First-principles data

Sr4AsS2Cl (I4/mmm) was studied in r²SCAN+rVV10 shifted to the HSE06 gap, where its refractive index at long wavelengths equals 2.25, its electronic permittivity equals 5.06, its refractive index at 589 nm equals 2.57, its birefringence at long wavelengths equals 0.033, its birefringence at 589 nm equals 0.006 and its onset of direct absorption at 1 per μm equals 1.93 eV.
Within r²SCAN+U shifted to the HSE06 gap, KMoF4 (P-1, triclinic) is found to have a refractive index at long wavelengths of 1.54, an electronic permittivity of 2.36, a refractive index at 589 nm of 1.55, a birefringence at long wavelengths of 0.039, a birefringence at 589 nm of 0.039 and a Abbe number of 49.